DFT (r2SCAN) predicts that MgMo$_{2}$O$_{4}$ in Fd-3m (pressure: 9 GPa) has a wavenumber of the lowest-lying optical phonon at the Brillouin zone centre (negative if imaginary) of -541.9 cm^-1.

hybrid DFT (HSE06) gives AgMgSn in I4mm (remark: doubtful: it relaxed to a cell whose proportions differ from the given one's by over 8%) a calculated energy band gap of 0.00 eV.